Computed values

Crystal	System	Method	Remark	Result
slab model of the orthorhombic Pca21 HfO2 (101) surface (free-standing, 8 cation layers)	polar c axis, +3% in-plane biaxial strain, 1 OH⁻ on the P+ face and 1 H⁺ on the P− face per 39 Å²	r2SCAN+rVV10	not checked against measurements	surface energy γ (mean of both faces, relative to the equally strained crystal and free H2O at 0 K) 1.53 J m-2; energy relative to the bulk monoclinic (P21/c) phase without strain and free H2O at 0 K 576.2 meV per cation; bulk energy difference ΔE (equally strained parent crystal minus unstrained monoclinic P21/c) 114.6 meV per cation; reaction energy ΔE per +/− charge pair deposited on the surfaces of the adsorbate-free slab, with H2O as reactant (negative if downhill) -2.904 eV
slab model of the orthorhombic Pca21 Hf0.5Zr0.5O2 (101) surface (free-standing, 12 cation layers)	spontaneous polarization along c, Hf/Zr/Hf/Zr plane sequence, 1 OH⁻/37 Å² added to the + face, 1 H⁺/37 Å² to the − face	one-shot HSE06 on r2SCAN+rVV10 orbitals and geometries	not checked against measurements	surface energy γ (mean of both faces, relative to the crystal and free H2O at 0 K) 1.20 J m-2; excess energy over the bulk monoclinic (P21/c) polymorph and free H2O molecules at 0 K 296.5 meV per cation; energy of the parent bulk crystal relative to the bulk monoclinic (P21/c) phase 66.1 meV per cation; reaction energy ΔE per +/− charge pair deposited on the surfaces of the adsorbate-free slab, with H2O as reactant (negative if downhill) -3.205 eV
freestanding ZrO2 membrane with (110) faces and 8 cation layers, derived from the monoclinic P21/c polymorph	each face with 3 extra O in peroxide form per 39 Å² surface cell	r2SCAN+rVV10	not checked against measurements	surface energy γ (mean of both faces, relative to the crystal and free O2 at 0 K) 2.24 J m-2; excess energy over the bulk monoclinic (P21/c) polymorph and free O2 molecules at 0 K 672.6 meV per cation; ΔE per O added as peroxide (from bare film + O2, ΔE < 0 favourable) 0.421 eV; magnitude of the vacuum-level step across the film 0.00 eV; change in ionization potential relative to the bare film (from the bulk VBM, averaged over both surfaces) 1.81 eV